First-principles data

r2SCAN+rVV10 gives a free-standing (111) slab of nonpolar orthorhombic (Pbcn) Hf0.5Zr0.5O2 with 5 cation layers (indexed on a 4.9 × 5.7 × 5.2 Å cell, Hf and Zr in alternate planes, at +3% biaxial strain, bare) (remark: not checked against measurements) an in-plane stress along the cell's 7.40 Å edge (of the equally strained bulk crystal, positive if tensile) of 9.77 GPa, an in-plane stress perpendicular to the cell's 7.40 Å edge (of the equally strained bulk crystal, positive if tensile) of 7.96 GPa and an in-plane shear stress magnitude along the cell's 7.40 Å edge (of the equally strained bulk crystal) of 1.02 GPa.